Calculated properties

We ran MGGAC on O3 Si1 Sn1 (space group Cmcm) and found that its hole effective mass (harmonic mean over directions) is 0.840 m_0 and its median optical transition energy is 1.104 eV.

We ran r2SCAN+D3(BJ)-ATM on C8H6N2S6 (space group P2_1/c) (at a pressure of 0.5 GPa) and found that its hole effective mass (harmonic mean over directions) is 1.028 m_0.

In experiments on Si (phase not stated), the hole mass is 0.16 m_e (lowest hole mass). When open-framework Si (Si24) (space group Cmcm) is calculated with GLLB-SC, the hole effective mass (harmonic mean over directions) is 0.317 m_0.

We ran LDA+U on ordered In0.75Ga0.25TaO4 (space group C2) (remark: doubtful) and found that its hole effective mass (harmonic mean over directions) is 2.093 m_0.

When Bi2 N2 O2 Si1 (space group P-3m1) is calculated with mTASK, the hole effective mass (harmonic mean over directions) is 1.249 m_0 and the median optical transition energy is 6.216 eV.

We ran DFT (r2SCAN) on Ca1 O8 P2 Zr1 (space group C2/m) (remark: doubtful) and found that its hole effective mass (harmonic mean over directions) is 3.556 m_0.

When Bi2 O5 Pb1 (space group Cmc2_1) is calculated with DFT (r2SCAN), the hole effective mass (harmonic mean over directions) is 2.043 m_0 and the median optical transition energy is 6.066 eV.

We ran mBJ on Al1 O6 Ta1 Ti1 (space group P4_2nm) and found that its hole effective mass (harmonic mean over directions) is 2.071 m_0.

We ran SCAN on Li1 N1 O3 (space group R-3c) (uniaxially strained by +0.5% along [1-100]) (remark: doubtful) and found that its hole effective mass (harmonic mean over directions) is 3.631 m_0.

We ran MGGAC on Cd2 Mg3 O6 Zn1 (space group P3m1) and found that its hole effective mass (harmonic mean over directions) is 0.902 m_0.

We ran rVV10 on α-tetrathiafulvalene (C6H4S4) (+1% (001) biaxial strain) and found that its hole effective mass (harmonic mean over directions) is 2.220 m_0.

When C2 Cl16 Si6 (space group P-1) (at a pressure of 1.5 GPa) is calculated with GAM (remark: doubtful), the hole effective mass (harmonic mean over directions) is 5.472 m_0.